fragmentation pathway [GeBr3]⁺ → GeBr2 + [Br]⁺ (gas phase)
functional: ωB97M-V//ωB97X-D3(BJ)
remark: not checked against measurements
energy of dissociation at 0 K: 4.96 eV

monoclinic P21/c ZrO2 co-doped with Zn (3.12%) and Mo (3.12%) on the cation sublattice, σ = 0, single SQS configuration, Zr30ZnMoO64
functional: r2SCAN+rVV10
remark: not checked against measurements
calculated energy gap (counting any defect levels): 1.99 eV

Bi4I [C2/m], r2SCAN-relaxed structure, b < c < a
functional: PBEsol + Boltzmann transport with a constant relaxation time
remark: the same calculation in r2SCAN missed its lab check on Hall coefficients for a constant mean free path; without dispersion, so weakly bound layers or chains may lie too far apart; the mean Hall coefficient's sign depends on the scattering that is assumed; so anisotropic that a polycrystal's value can lie far from the mean
directional mean of the ordinary Hall coefficient for ωcτ ≪ 1 at 295 K (RH < 0 for electrons): -7.10 ×10⁻¹⁰ m³/C

an isolated pair of neutral Li and Ca atoms, lowest electronic state found, head-on collision, by centre-of-mass energy
functional: scalar-relativistic LDA
remark: not checked against measurements
distance of closest approach at 1 eV: 2.098 angstrom
distance of closest approach at 3 eV: 1.659 angstrom
distance of closest approach at 10 eV: 1.234 angstrom
distance of closest approach at 30 eV: 0.946 angstrom
distance of closest approach at 100 eV: 0.637 angstrom
distance of closest approach at 300 eV: 0.418 angstrom